Simulation summary

According to r²SCAN+rVV10, Li4Ra3Bi4 (Immm) has a G of 21 GPa and a Young's modulus E of 51 GPa.
At the r²SCAN level, Zr2SiAs3 (P-4m2) shows a G of 58 GPa and a Young's modulus E of 150 GPa.
According to r²SCAN, Ir₂GeSi (P2₁/c) has a G of 87 GPa and a Young's modulus E of 229 GPa.
At the r²SCAN level, alpha-lithium iridate (C2/m) shows a G of 67 GPa and a Young's modulus E of 173 GPa.